Simulation summary

1. beta-Ga2O3 (space group C2/m), C on O's site next to Mg on Ga's site, charge +2, spin 1/2, on the O site with 3 Ga at a mean 1.91 Å and the Ga site with 6 O at a mean 2.00 Å, about C1 symmetry, nucleus: Ga with 3 O at 1.81 to 1.86 Å and 1 C at 2.01 Å, 2.01 Å from the atom with the most spin: HSE06 ⁶⁹Ga quadrupolar coupling constant C$_Q$ -37.1 MHz, η$_{EFG}$ 0.75, spin-up minus spin-down electron count in the atom's Voronoi cell 0.017 electrons, spin-up minus spin-down s occupation in the atom's PAW sphere 0.003 electrons, p contribution to the site's PAW-sphere spin magnetisation 0.007 electrons, integrated d spin density inside the atomic PAW sphere 0.012 electrons
2. wurtzite GaN (space group P6$_3$mc), Mn-Sc pair (MnGa–ScGa), charge +1, spin 3/2, about Cs symmetry, nucleus: Ga with 4 N at 1.93 to 1.98 Å, 3.25 Å from the atom with the most spin, mean of 2 alike: DD-PBE0 on HSE06 geometries (remark: the sign means little, as η is near 1) ⁶⁹Ga quadrupolar coupling constant C$_Q$ 8.57 MHz